Calculated properties

At the transition-state theory on r2SCAN+rVV10 (no better than guessing on published processes) level, the initial uptake of bis(ethylcyclopentadienyl)ruthenium after the inhibitor trimethoxy(propyl)silane (100 Pa; a layer with a one-molecule gap in each cell wherever it stays) on clean (0001) surface of ruthenium versus AlN(0001) with 3/4 ML of NH2 and 1/4 ML of NH3 bound atop the surface Al atoms (precursor at 10 Pa) (remark: this method missed its lab check on sticking probabilities; first steps on ideal surfaces, not a film's selectivity; this approach missed its lab check on selectivity; uptake on AlN may be too low) shows a log10 of the uptake rate on Ru(0001) over that on AlN (150 °C) of 36.6, a log10 of the uptake rate on Ru(0001) over that on AlN (250 °C) of 30.5 and a log10 of the uptake rate on Ru(0001) over that on AlN (350 °C) of 26.3. At the rev-vdW-DF2 level, Ru(cyclo[C(CHCH3)CHCHCHCH])(EtCp) adsorbed on Al-terminated RuAl(100) (remark: a bond is so stretched that an adsorbate may be little more than its pieces) shows a net Bader charge on the adsorbate of -2.65 e, a work function change on adsorption (one adsorbate per 1.61 nm²) of -0.05 eV and a highest harmonic wavenumber of the adsorbate of 3141 cm-1. At the HSE06 on r2SCAN geometries level, 4H-SiC (P63mc) with Bi on 1.56% of the Si sites (7.6×10²⁰ cm⁻³) (periodic array of neutral dopants, site beside 4 C (quasi-cubic), at the undoped r2SCAN lattice, site symmetry 3m, no spin-orbit coupling) (remark: not checked against measurements; another form is close in energy, and other methods may prefer it; other states lie between the host-like edges) shows a calculated change in the band gap on doping (between the host-like band edges) of -0.016 eV and a calculated gap between the doped cell's filled and empty bands (at the sampled k-points) of 0.008 eV. According to rev-vdW-DF2, the reaction Mo(N(CH3)2)N* → MoN* + N(CH3)2* on Mo/N-terminated β-Mo2N(001) has a Mo-N distance in the transition state (breaking bond) of 2.89 Å, a magnitude of the transition state's imaginary frequency (rigid slab) of 226 cm-1, a net Bader charge on the adsorbate in the transition state of -0.93 e and a zero-point correction to the forward barrier of -0.05 eV. According to HSE06 on r2SCAN geometries, an O atom (bonded to 1 In and 2 Ga; 3.92 Å from the defect) at an O vacancy (charge +2; the missing O was bonded to 3 Ga; nearest metals Ga at 2.0 Å, Ga at 2.1 Å, Ga at 2.2 Å, Ga at 2.9 Å and Ga at 3.5 Å) in amorphous In-Ga-Zn oxide (In:Ga:Zn = 1:4:1) (remark: such values missed their lab check; a learned potential made the glass; includes a lasting rearrangement of the glass) has a quadrupole coupling C_Q of ¹⁷O of 5.11 MHz. At the transition-state theory on optB88-vdW//r2SCAN+rVV10 level, the reaction Hf(NMe2)4 → C8H23HfN4* + H* (by C-H scission; Hf(NMe2)4 = tetrakis(dimethylamido)hafnium) at a full inhibitor layer of butanethiol (bound by BuSH → C4H9S* + ½ H2; 5.9 per nm²) on clean Mo(110) surface (1.54 nm² cell, gas at 10 Pa) (remark: not checked against measurements; from a constrained structure, not a true saddle; the final products' energy is unknown; the inhibitors move aside, over an unknown barrier; with estimated vibrations) shows a log10 of the net rate per site in s⁻¹, ignoring competing reactions (150 °C) of -72.3, a log10 of the net rate per site in s⁻¹, ignoring competing reactions (250 °C) of -59.7 and a log10 of the net rate per site in s⁻¹, ignoring competing reactions (350 °C) of -51.1. At the r2SCAN+rVV10//rev-vdW-DF2 level, solid Ga(C6H14NS)2Cl (C6H14NS has SMILES CN(C)CC(C)(C)[S-]) (molecular crystal, space group P212121, 4 formula units per primitive cell, hypothetical packing copied from the In analogue) (remark: the same calculation in rev-vdW-DF2 missed its lab check on differences between like compounds) shows a static sublimation energy (no vibrations) of 130.2 kJ/mol and a sublimation enthalpy at 298 K (estimated as the static energy minus 2RT) of 125.3 kJ/mol. At the HSE06 on r2SCAN geometries level, a Ga atom (neighbours O at 1.81, 1.83, 1.90 and 1.90 Å; nearest metal Ga at 3.02 Å; 4.14 Å from the defect) at interstitial H (charge 0; as H on metal; nearest metals Ga at 1.8 Å, Ga at 1.9 Å, Ga at 2.4 Å, Ga at 2.9 Å and Ga at 3.0 Å) in am-Ga2O3 (remark: a learned potential made the glass; the structure isn't a minimum in HSE06; this form is never the stable one in HSE06) shows a net s spin on the atom (in its PAW sphere) of 0.001 electrons, a net p spin on the atom (in its PAW sphere) of 0.003 electrons and a net d spin on the atom (in its PAW sphere) of 0.001 electrons. According to scalar-relativistic r2SCAN, an isolated pair of neutral Sb and Pb atoms (lowest electronic state found, classical scattering by the repulsive part of the potential, Pb striking Sb at rest, by laboratory energy) (remark: not checked against measurements) has a nuclear stopping cross section (at 270 eV) of 753 eV Å², a nuclear stopping cross section (at 811 eV) of 1500 eV Å², a nuclear stopping cross section (at 2702 eV) of 2930 eV Å² and a nuclear stopping cross section (at 8105 eV) of 4900 eV Å². At the RPBE level, a vacant Al site in khatyrkite (copper dialuminide) (remark: not checked against measurements) shows a lowest principal value of the elastic dipole (positive if it expands the crystal) of -3.9 eV, a middle principal value of the elastic dipole (positive if it expands the crystal) of -2.7 eV and a highest principal value of the elastic dipole (positive if it expands the crystal) of -0.5 eV. According to ωB97M-V without VV10//ωB97X-D3(BJ), gaseous Ru(iPrCp)2 (name: bis(isopropylcyclopentadienyl)ruthenium) has a dipole moment of 0.29 D and a mean static electronic polarizability of 30.0 Å³. According to r2SCAN meta-GGA, a Zn atom (with a share of the trapped electrons; neighbours O at 1.89, 1.94 and 2.07 Å; nearest metal In at 2.50 Å; 3.5 Å from the defect) at interstitial H (charge -1; as a hydroxyl; nearest metals Ga at 2.5 Å, Zn at 2.6 Å, Ga at 2.6 Å, In at 2.8 Å and Ga at 3.0 Å) in amorphous InGaZnO4 generated with a cooling rate of 270 K/ps (remark: not checked against measurements; a learned potential made the glass; metals trap two of the electrons, and in HSE06 such forms are almost never as stable as charge +1; includes a lasting rearrangement of the glass; without the cell's charged background, about 0.2 eV higher per unit of positive charge; with the core hole its sign may differ) has an initial-state Zn 1s binding-energy shift (relative to its element's mean in the defect-free film) of 0.38 eV and an initial-state Zn 1s binding-energy shift (relative to the same atom without the defect) of 0.78 eV. According to HSE06-D3(BJ)//r2SCAN+rVV10, the reaction SiH4 → SiH3* + H* on a-HfO2 with a surface OH coverage of 6.7 per nm² (1.19 nm² cell) (remark: r2SCAN+rVV10 missed its lab check on barriers; a higher saddle may lie on the way; one patch of a glass that a learned potential made; other bonds change too; the saddle covers only part of the step) has an activation barrier (from the adsorbed state) of 0.85 eV and a transition-state energy (relative to the separated reactants) of 0.34 eV. At the RPBE//rev-vdW-DF2 level, the reaction 3 Rh(C2H4)2Cp(g) + 4 SiH3CH3(g) → Rh3Si4(s) + 3 CpH(g) + 8 C2H4(g) + 13/2 H2(g) (remark: this method missed its lab check, putting depositions too far uphill) shows an electronic reaction energy of -1.28 eV, a reaction free energy with each gas at 1 bar (200 °C) of -8.51 eV, a reaction free energy with each gas at 1 bar (300 °C) of -9.86 eV and a reaction free energy with each gas at 1 bar (400 °C) of -11.21 eV. According to LAK + Boltzmann transport with a constant mean free path, FeTaP (space group Pnma) (r2SCAN structure, axes b < a < c) (remark: not checked against measurements) has a transverse orbital magnetoresistance Δρ/ρ (averaged over three axes, with field times mean free path at 100 T nm) of 1.3 %, a transverse orbital magnetoresistance Δρ/ρ (averaged over three axes, with field times mean free path at 1000 T nm) of 50 %, a longitudinal orbital magnetoresistance Δρ/ρ (averaged over three axes, with field times mean free path at 100 T nm) of 0.56 % and a longitudinal orbital magnetoresistance Δρ/ρ (averaged over three axes, with field times mean free path at 1000 T nm) of 13 %. At the HSE06-D3(BJ)//r2SCAN+rVV10 level, a neutral Al atom on Ga's site in H-covered 2×2 GaN(0001) with adsorbed N adatoms (1.05 nm² cell) (remark: r2SCAN+rVV10 missed its lab check) shows a segregation energy from the fifth atomic layer to the top atomic layer (a covered site) (negative if favourable) of 0.42 eV, a segregation energy from the fifth atomic layer to the top atomic layer (a site that bears an adatom) (negative if favourable) of 0.22 eV and a segregation energy from the fifth atomic layer to the third atomic layer (negative if favourable) of -0.02 eV. According to r2SCAN-D4/SMD//B3LYP-D4, the aqueous wet-etch step in which HF breaks the Si-Br bond of Si(SiH3)3-Br (a cluster model for silicon previously etched with a halogen) (no further explicit waters, etchant at 1 mol/L, direct path with no adduct) (remark: this method missed its lab check; the change with temperature is unreliable) has a log10 of the Eyring rate per bond in s⁻¹ (80 °C, 1 mol/L of etchant) of -9.3. At the rev-vdW-DF2 level, a 3-atom Ir cluster on the bare α-MoO3(010) surface (lowest form found, unreacted with the surface) (remark: the same calculation in r2SCAN+rVV10 missed its lab check) shows a binding energy per atom against isolated adatoms (positive if bound) of 0.47 eV, an energy per atom relative to the bulk metal of 2.69 eV and a binding energy per atom against free atoms (positive if bound) of 5.02 eV. At the r2SCAN meta-GGA level, the F-vacancy pair (F_O–Va_O) in HfSiO4 (hafnium silicate) (space group I41/amd) (in its lowest form at each charge) (remark: not checked against measurements) shows a lowest principal value of the elastic dipole (positive if it expands the crystal) (charge -1, Fermi level at the valence band top) of -4.3 eV, a middle principal value of the elastic dipole (positive if it expands the crystal) (charge -1, Fermi level at the valence band top) of -1.1 eV and a highest principal value of the elastic dipole (positive if it expands the crystal) (charge -1, Fermi level at the valence band top) of 3.3 eV. At the r2SCAN+SOC level, InCu4Mg (space group F-43m) (remark: not checked against measurements) shows a squared Drude plasma energy of 47.0 eV². At the a mean-field microkinetic model on r2SCAN+rVV10//rev-vdW-DF2 (worse than guessing on published processes) level, thermally activated ALD of Ru on ruthenium (0001) with a Ru(η⁶-p-cymene)(η⁴-TMM) half-cycle followed by the N2O half-cycle (doses: 10 Pa for 2 s then 100 Pa for 10 s, with 5 s purges, cymene: p-cymene, tmm: trimethylenemethane) (remark: this model missed its lab check; the model has no sink for the precursor's carbon, so any that stays limits growth; no growth of Ru, with solid C favoured; that may be false, as this functional puts deposition too far uphill) shows a net Ru growth per cycle (100 °C) of 0.00 atoms/nm² and a net Ru growth per cycle (200 °C) of 0.00 atoms/nm². According to DD-PBE0, a +2 charged peroxide defect (self-trapped holes) in amorphous indium gallium zinc oxide (In:Ga:Zn = 2:3:1) (on atoms within a few Å of an O site at the top of the valence band, originally bonded to Ga at 1.90 Å, Zn at 1.96 Å, In at 2.09 Å) (remark: a learned potential made the glass; not checked against measurements, and a related check on crystals missed; a single hole may be bound too weakly; one site in one model) has an effective correlation energy U of -0.46 eV. According to r2SCAN+rVV10, a C atom (in C5H14AlO; bonded to H, O and 2 C) of reacted AlMe2(OiPr) (turned into C5H14AlO (with H from the slab, on O)) on TiN(111) with a complete O monolayer at the would-be N positions and 1/3 ML of H bound to O (coverage 1.08 per nm²) (remark: an idealized termination; other products may be lower) has a bond length C-H of 1.09 Å, a bond length C-O of 1.46 Å, a shortest bond length C-C of 1.51 Å, a longest bond length C-C of 1.52 Å and a height above the adsorbate-free surface's top heavy atom of 3.2 Å. At the DFT (PBEsol) level, polar orthorhombic (Pca21) HfO2 with In on 12.5% of the cation sites and Ta on 12.5% of the cation sites (stress-free, one quasi-random Hf24In4Ta4O64 cell, single domain, axis 1 the long one and 3 along the polarization as counted from fluorite) (remark: not checked against measurements) shows a piezoelectric constant e33 of -1.49 C/m², a piezoelectric constant e31 of -2.18 C/m², a piezoelectric constant e32 of -1.46 C/m², a piezoelectric constant e15 of -0.32 C/m² and a piezoelectric constant e24 of 0.64 C/m². According to HSE06 hybrid DFT, wurtzite ZnO:Hf with 2.08% cation-site substitution and 2.08% of cation sites vacant for charge compensation (stress-free, one quasi-random Zn46HfO48 cell) (remark: the same calculation in r2SCAN+rVV10 missed its lab check) has an optical permittivity perpendicular to c of 3.69 and an optical permittivity along c of 3.75. According to DFT (PBEsol), interstitial B at the coincidence interface of Al-terminated θ-CuAl2(001) with O-terminated α-quartz SiO2(0001) (one solute atom per 1.08 nm², matched at 3:5 surface cells, rotated by 15°, SiO2 strained by 3.5% and -0.4%) (remark: the same calculation in r2SCAN missed its lab check; an idealized interface, with no sites tried inside the SiO2; the partner has distorted; the conductor would break within itself first; the fracture surfaces are metastable; the bare oxygen-rich face may have a lower form) has a Rice-Wang change in the work of separation per solute atom (negative if embrittling) (solute on the CuAl2 fracture surface) of 0.62 eV. According to scalar-relativistic r2SCAN, the Ne–Ba pair (neutral atoms, isolated) (lowest electronic state found, spin-unrestricted) has an expectation value of S² (0.2 Å apart) of 0.00, an expectation value of S² (0.25 Å apart) of 0.00, an expectation value of S² (0.3 Å apart) of 0.00, an expectation value of S² (0.4 Å apart) of 2.03, an expectation value of S² (0.45 Å apart) of 6.01 and an expectation value of S² (0.5 Å apart) of 6.01. At the r2SCAN+rVV10 level, a free-standing (001) film of 2 cation layers cut from monoclinic (P21/c) ZrO2 (with 2 × (O replaced by 2 F) on each face per 27 Å² cell) (remark: not checked against measurements) shows a mean bond length in cation layer 1 (counted from the surface, mean of both faces) of 2.096 Å. At the ωB97M-V//r2SCAN+rVV10 level, the reaction NH3(g) + CH3* → NH2* + CH4(g) (exchange with a surface group; the molecule's H atom bonds to the surface group's C atom, and the rest of the molecule stays on the surface) at a surface Ga atom on otherwise bare GaN(11-20) (a neighbouring N bears H, 1.14 nm² cell) (remark: not checked against measurements) shows an adsorption energy before reaction (negative if bound) of -1.79 eV and a reaction energy (from the separated reactants to the separated products) of 0.27 eV. At the transition-state theory on HSE06-D3(BJ)//r2SCAN+rVV10 level, the reaction O-H* + Ru(tmm)(CO)3 → O-Ru(CO)3(tmm·H)* (Ru(tmm)(CO)3 = tricarbonyl(trimethylenemethane)ruthenium) at a full inhibitor layer of acetylacetone (enol) (bound by Hacac + OH* → C5H7O2* + H2O; 3.6 per nm²) on a-Al2O3 with a surface OH coverage of 7.2 per nm² (1.11 nm² cell, gas at 10 Pa) (remark: not checked against measurements; a higher saddle may lie on the way; a surface atom is drawn up, over an unknown barrier; an unconfirmed saddle; one patch of a glass that a learned potential made; the slab has a lower form; with estimated vibrations) shows a log10 of the rate constant of the reaction from the adsorbed state in s⁻¹ (250 °C) of -14.9. According to ωB97X-D3(BJ), the gas-phase protolysis Ir(C2H4)2Cp + CH3OH → Ir(C2H4)2(CH3O) + CpH has a reaction entropy at 298 K and 1 bar of 21.9 J/(mol K) and a zero-point contribution to the reaction enthalpy of -4.8 kJ/mol. At the r2SCAN meta-GGA level, an O atom (bonded to 2 In, 1 Ga and 1 Zn; to 1 In, 1 Ga and 1 Zn without the defect; 3.12 Å from the defect) at an O vacancy holding one H (charge -1; as H on metal; the missing O was bonded to 2 Ga and 1 Zn; nearest metals Zn at 1.7 Å, Ga at 1.8 Å, Ga at 2.6 Å, Zn at 2.9 Å and In at 3.2 Å) in a-InGaZnO (In:Ga:Zn = 2:1:2) (remark: not checked against measurements; a learned potential made the glass; it may ionize in a larger cell; metals trap two of the electrons, and in HSE06 such forms are almost never as stable as charge +1; includes a lasting rearrangement of the glass; without the cell's charged background, about 0.2 eV higher per unit of positive charge; with the core hole its sign may differ) shows an initial-state O 1s binding-energy shift (relative to its element's mean in the defect-free film) of 0.09 eV and an initial-state O 1s binding-energy shift (relative to the same atom without the defect) of 0.27 eV.